Calculated properties

compound, case, functional, remark, O 1s XPS binding energy shift (initial-state approximation) referenced to the mean of all O sites in the defect-free film [eV], initial-state ΔBE(O 1s) vs. the same atom without the defect [eV]
a-InZnO (In:Zn = 2:1), "O atom (bonded to 2 In and 2 Zn; 2.95 Å from the defect) at interstitial H (charge -1; as H on metal; nearest metals Zn at 1.6 Å, Zn at 2.4 Å, In at 2.7 Å, In at 3.3 Å and In at 3.4 Å)", r²SCAN, "not checked against measurements; a learned potential made the glass; usually not the lowest form at this charge; without the cell's charged background, about 0.2 eV higher per unit of positive charge; with the core hole its sign may differ", 0.10, -0.11